formula; theory; remark; Mg interstitial(cy) migration barrier along [1-10] [eV]; Mg interstitial(cy) migration barrier along [11-6] [eV]
Mg diffusion along the Σ19 (331)[1-10] symmetric tilt grain boundary in fcc Al; DFT (PBEsol); "the same calculation in r2SCAN missed its lab check; may depend on the cell's width"; 0.81; 0.99